Calculated properties

* WMoTe₄ [C2/m], ultrathin sheet, 2 layers: LDA electron affinity 4.1 eV
* HfW₂TiSi₄ [Pmm2]: rSCAN DOS near EF (about ±0.4 eV) 0.444 states/eV per atom
* NbBiLi₂O₆ (112̄0) surface [R3̄], 7.7 Å film: vdW-DF-cx calculated bandgap 1.0 eV
* IrLaSi₃ [I4mm], point defect Al_Si (5-fold site), 3.7% Al: GGA-PBEsol DOS near EF (about ±0.4 eV) 0.323 states/eV per atom
* alpha-LiGaO2 [R-3m], (11-20) surface, 8.7 Å film: GGA-PBE (remark: doubtful: it includes the strain energy of another functional's geometry) specific surface energy 1.4 J m⁻²
* Ni₂CoFe₃ [P4/mmm], point defect Zn_Ni, 25% Zn: GGA-PBEsol DOS near EF (about ±0.4 eV) 1.073 states/eV per atom, spin polarization near the Fermi level -27.78 %, net μ_spin per cell 19.04 μ_B, largest local magnetic moment (spin contribution) 2.485 μ_B
* Zn₄CdMgO₆ [P3m1], point defect Mg_Zn⁰ (site 4 of 4), 36-atom cell: r²SCAN mean radial displacement of the defect's first coordination shell (positive outward) -0.015 Å, maximum host-atom displacement 0.033 Å
* GeSi₂N₄ [Pm], point defect B_Si (site 1 of 4), 1 in 8: SevenNet-0 (machine-learned potential) ΔE_sub 2.4 eV
* SnC [R3m], point defect Cuᵢ⁰, 32-atom cell, C-rich: PET-OMat-S (machine-learned potential) defect formation energy 2.3 eV
* Al₄TeSe₂S [P3m1], point defect Ge_Al (site 4 of 4), under +0.75% of biaxial strain in the (0001) plane (on the ordered crystal's own axes), 1 in 16: LDA (remark: doubtful: the moment doesn't fit the electron count, so bands are partly filled on this k-mesh) calculated ε(lowest unoccupied) − ε(highest occupied) 0.000 eV
* SnSiO₄ [P2₁]: GGA-PBE calculated widest gap in the density of states around EF 2.778 eV, calculated ε(lowest unoccupied) − ε(highest occupied) 2.778 eV
* Ir₂SbAsS₂ (001) surface [P2₁], 11.8 Å film: PET-MAD-S 1.6 (machine-learned potential) specific surface energy 1.3 J m⁻²